Calculations on an O atom (bonded to 3 In and 1 Zn; 3.64 Å from the defect) at an O vacancy with one H 2.8 Å away (charge -1; as H on metal; the missing O was bonded to 2 Ga and 2 Zn; the metals nearest to the vacant site are Ga at 1.5 Å, Ga at 1.6 Å, Zn at 2.5 Å, Zn at 2.8 Å and Ga at 3.6 Å) in low-density a-InGaZnO4 model with ρ = 5.24 g·cm⁻³ with DFT-r2SCAN (remark: such values missed their lab check; a learned potential made the glass; metals trap two of the electrons, and in HSE06 such forms are almost never as stable as charge +1; the sign means little, as η is near 1) yield a ¹⁷O QCC (C_Q) of 2.42 MHz and an electric field gradient asymmetry parameter of 0.96. With DFT-r2SCAN, we obtain for an O atom (bonded to 2 In and 1 Ga; 3.09 Å from the defect) at interstitial H (charge +1; as a hydroxyl; nearest metals Ga at 2.4 Å, In at 2.6 Å, Ga at 2.9 Å, In at 2.9 Å and In at 3.1 Å) in amorphous ternary oxide containing indium and gallium in a mole ratio of 2 to 1 (remark: such values missed their lab check; a learned potential made the glass) a ¹⁷O QCC (C_Q) of 5.19 MHz and an electric field gradient asymmetry parameter of 0.33. Calculations on an O atom (bonded to 3 In; to 4 In without the defect; 2.95 Å from the defect) at an O vacancy holding one H (charge +1; as H on metal; the missing O was bonded to 1 In and 2 Zn; nearest metals Zn at 1.8 Å, Zn at 1.9 Å, In at 2.0 Å, In at 3.2 Å and In at 3.7 Å) in amorphous ternary oxide containing indium and zinc in a mole ratio of 5 to 1 with DFT-r2SCAN (remark: such values missed their lab check; a learned potential made the glass; the sign means little, as η is near 1) yield a ¹⁷O QCC (C_Q) of 3.41 MHz and an electric field gradient asymmetry parameter of 0.90. Calculations on an O atom (bonded to 2 Ga and 1 Zn; 3.49 Å from the defect) at an O vacancy holding one H (charge +1; as H on metal; the missing O was bonded to 2 Ga and 1 Zn; nearest metals Ga at 1.8 Å, Zn at 2.0 Å, Ga at 3.1 Å, Ga at 3.5 Å and Zn at 3.6 Å) in amorphous ternary oxide containing gallium and zinc in a mole ratio of 1 to 1 with DFT-r2SCAN (remark: such values missed their lab check; a learned potential made the glass) yield a ¹⁷O QCC (C_Q) of 6.13 MHz and an electric field gradient asymmetry parameter of 0.41. Calculations on an O atom (bonded to 1 In and 2 Ga; 3.40 Å from the defect) at an O vacancy (charge 0; the missing O was bonded to 3 Ga; nearest metals Ga at 1.4 Å, Ga at 1.7 Å, Ga at 2.1 Å, Ga at 3.1 Å and Ga at 3.6 Å) in amorphous ternary oxide containing indium and gallium in a mole ratio of 1 to 5 with DFT-r2SCAN (remark: such values missed their lab check; a learned potential made the glass) yield a ¹⁷O QCC (C_Q) of 5.23 MHz and an electric field gradient asymmetry parameter of 0.41. With LAK on r2SCAN geometries, we obtain for an O atom (bonded to 2 Ga and 1 Zn; 2.98 Å from the defect) at interstitial H (charge -1; as H on metal; nearest metals Ga at 1.6 Å, Zn at 1.8 Å, Ga at 2.9 Å, Ga at 3.2 Å and Zn at 3.2 Å) in amorphous ternary oxide containing gallium and zinc in a mole ratio of 2 to 1 (remark: such values missed their lab check; a learned potential made the glass; usually not the lowest form at this charge) a ¹⁷O QCC (C_Q) of 4.67 MHz. Calculations on an O atom (bonded to 3 Ga; 2.68 Å from the defect) at an O vacancy (charge 0; the missing O was bonded to 1 In and 2 Ga; nearest metals Ga at 1.4 Å, In at 1.9 Å, Ga at 2.2 Å, In at 3.6 Å and Ga at 3.7 Å) in amorphous ternary oxide containing indium and gallium in a mole ratio of 1 to 1 with HSE06 on r2SCAN geometries (remark: such values missed their lab check; a learned potential made the glass; the sign means little, as η is near 1) yield a ¹⁷O QCC (C_Q) of -5.22 MHz. Calculations on an O atom (bonded to 3 Ga; 3.53 Å from the defect) at interstitial H (charge -1; as H on metal; nearest metals Ga at 1.6 Å, Ga at 2.8 Å, Ga at 2.9 Å, Ga at 3.0 Å and Ga at 3.2 Å) in Ga2O3 in the amorphous phase with LAK on r2SCAN geometries (remark: such values missed their lab check; a learned potential made the glass; usually not the lowest form at this charge) yield a ¹⁷O QCC (C_Q) of 6.20 MHz. With DFT-r2SCAN, we obtain for an O atom (bonded to 1 In and 2 Ga; 3.18 Å from the defect) at an O vacancy holding one H (charge -1; as H on metal; the missing O was bonded to 2 In, 1 Ga and 1 Zn; nearest metals In at 2.1 Å, Zn at 2.1 Å, Ga at 2.3 Å, In at 2.9 Å and Ga at 3.4 Å) in amorphous In-Ga-Zn-O (In:Ga:Zn = 2:3:1) (remark: such values missed their lab check; a learned potential made the glass; it may ionize in a larger cell; metals trap two of the electrons, and in HSE06 such forms are almost never as stable as charge +1) a ¹⁷O QCC (C_Q) of 5.86 MHz and an electric field gradient asymmetry parameter of 0.40. With DFT-r2SCAN, we obtain for an O atom (bonded to 2 Ga and 1 Zn; 2.82 Å from the defect) at an O vacancy holding one H (charge +1; as H on metal; the missing O was bonded to 2 Ga and 1 Zn; nearest metals Ga at 2.0 Å, Ga at 2.0 Å, Zn at 2.6 Å, Ga at 3.1 Å and Ga at 3.3 Å) in amorphous Ga-Zn oxide (Ga:Zn = 5:1) (remark: such values missed their lab check; a learned potential made the glass) a ¹⁷O QCC (C_Q) of 5.51 MHz and an electric field gradient asymmetry parameter of 0.17. With HSE06 on r2SCAN geometries, we obtain for an O atom (bonded to 1 In, 1 Ga and 2 Zn; 3.20 Å from the defect) at an O vacancy (charge 0; the missing O was bonded to 2 In, 1 Ga and 1 Zn; nearest metals In at 2.3 Å, In at 2.4 Å, Zn at 2.5 Å, Ga at 3.0 Å and Zn at 3.2 Å) in amorphous In-Ga-Zn-O (In:Ga:Zn = 2:1:3) (remark: such values missed their lab check; a learned potential made the glass) a ¹⁷O QCC (C_Q) of 1.86 MHz. With LAK on r2SCAN geometries, we obtain for an O atom (bonded to 3 In and 1 Zn at 2.10 to 2.28 Å) in amorphous ternary oxide containing indium and zinc in a mole ratio of 2 to 1 (defect-free, quenched sample 5) (remark: such values missed their lab check; a learned potential made the glass; the sign means little, as η is near 1) a ¹⁷O QCC (C_Q) of 2.02 MHz. Calculations on an O atom (bonded to 2 In and 1 Ga at 1.83 to 2.12 Å) in amorphous ternary oxide containing indium and gallium in a mole ratio of 1 to 2 (defect-free, quenched sample 4) with LAK on r2SCAN geometries (remark: such values missed their lab check; a learned potential made the glass) yield a ¹⁷O QCC (C_Q) of 5.31 MHz. With r2SCAN with semicore states, we obtain for an O atom (bonded to 1 In and 3 Zn at 1.92 to 2.13 Å) in amorphous ternary oxide containing indium and zinc in a mole ratio of 1 to 3 (defect-free, quenched sample 6) (remark: such values missed their lab check; a learned potential made the glass; the sign means little, as η is near 1) a ¹⁷O QCC (C_Q) of 1.93 MHz. Calculations on an O atom (bonded to 1 In and 3 Zn; 3.68 Å from the defect) at an O vacancy holding one H (charge +1; as H on metal; the missing O was bonded to 1 In and 2 Zn; nearest metals Zn at 1.8 Å, In at 2.1 Å, Zn at 2.4 Å, Zn at 3.4 Å and Zn at 3.5 Å) in amorphous In-Zn oxide (In:Zn = 1:1) with HSE06 on r2SCAN geometries (remark: such values missed their lab check; a learned potential made the glass; the structure isn't a minimum in HSE06) yield a ¹⁷O QCC (C_Q) of 3.31 MHz. With r2SCAN with semicore states, we obtain for an O atom (bonded to 3 In and 1 Zn at 2.13 to 2.23 Å) in amorphous In-Ga-Zn-O (In:Ga:Zn = 4:1:1) (defect-free, quenched sample 5) (remark: such values missed their lab check; a learned potential made the glass) a ¹⁷O QCC (C_Q) of -2.39 MHz.